Computed values

compound & space group & system & method & remark & formation energy per atom [eV per atom] \\
\hline
Sc5In3 intermetallic & P4/mmm, No. 123 & - & r²SCAN & doubtful: it includes the strain energy of another functional's geometry & -0.42 \\
Hf2Ir intermetallic & I4/mcm, No. 140 & - & r²SCAN & - & -0.79 \\
Mo2V2FeCoGa2 & P-4m2, No. 115 & - & PET-OMat-S (machine-learned potential) & - & 0.02 \\
BAl3N2As2 & Cmm2 & - & vdW-DF-cx & - & -0.50 \\
Hf4WS4Se6 & P3m1, No. 156 & - & r2SCAN+rVV10 & - & -1.41 \\
MgIrRhAl intermetallic & F-43m, No. 216 & - & HSE & doubtful: it includes the strain energy of another functional's geometry & -0.97 \\
Cr3Pt13 & Amm2 & - & HSE & not the ground state; doubtful: it includes the strain energy of another functional's geometry & -0.24 \\
Cr5Fe intermetallic & Cmmm, No. 65 & - & PET-OMat-S (machine-learned potential) & - & 0.07 \\
C5H8F4N2O & C2/c, No. 15 & - & DFT-LDA & doubtful: it includes the strain energy of another functional's geometry & -0.36 \\
NiAs-type ZrTe & P63/mmc & - & r²SCAN & - & -0.96 \\
Zn3In3Si2TaO14 & P321, No. 150 & - & r2SCAN+rVV10 & doubtful: it includes the strain energy of another functional's geometry & -2.23 \\
barium bismuth iodide (Ba2BiI) & P4/mmm, No. 123 & - & PET-OMat-S (machine-learned potential) & - & -1.29 \\
BeZnGe2N4 & Ama2 & - & GGA-PBEsol & doubtful: it relaxed to a cell whose proportions differ from the given one's by over 8% & -0.42 \\
Mo2RhAl & P4/mmm & - & r2SCAN+rVV10 & - & -0.16 \\
Cu2HgSnS2Se2 & P1, No. 1 & - & PET-OMat-S (machine-learned potential) & - & -0.27 \\
Mn2Hg3Se2Te3 & C2/m, No. 12 & - & GGA-PBEsol & - & -0.13 \\
Bi8SeS5Te6 & Pm, No. 6 & - & PET-OMat-S+D3(BJ) (machine-learned potential) & - & -0.36 \\
GeZrO3 & Pm-3m, No. 221 & - & GGA-PBEsol & - & -2.11 \\
Bi2Te2ICl & P3m1, No. 156 & - & DFT-LDA & doubtful: it includes the strain energy of another functional's geometry & -0.62 \\
Ti5Ir intermetallic & P4/mmm, No. 123 & - & vdW-DF3-opt2 & doubtful: it includes the strain energy of another functional's geometry & -0.32 \\
BaCaGeS4 & P21/m & - & AM05 & doubtful: it includes the strain energy of another functional's geometry & -1.37 \\
In2Cu3 intermetallic & R-3m, No. 166 & - & rVV10 & doubtful: it relaxed to a cell whose proportions differ from the given one's by over 8% & 0.24 \\
Nb4W2Ta3 intermetallic & P-3m1, No. 164 & - & vdW-DF-C09 & doubtful: it includes the strain energy of another functional's geometry & -0.02 \\
iron cobalt aluminum silicide (Fe2Co2Al3Si) & P4/mmm, No. 123 & P4/mmm chemical order, 25% hetero-pairs & GGA-PBEsol & - & -0.57 \\